crystal & case & functional & mean Bader charge on 3 P atoms at 2.8 Å from the defect centre [e] & mean Bader charge on 3 In atoms at 3.9 Å from the defect centre [e] & mean Bader charge on 6 In atoms at 4.2 Å from the defect centre [e] & mean Bader charge on 2 P atoms at 4.5 Å from the defect centre [e] & mean Bader charge on 2 In atoms at 4.9 Å from the defect centre [e] & Bader charge of one In atom 5.0 Å from the defect center [e] \\
\hline
InP & beryllium-vacancy pair (Be$_{In}$–v$_{P}$), net charge +2 e & DFT-r2SCAN & -1.15 & 0.76 & 0.83 & -0.80 & 0.82 & 0.82 \\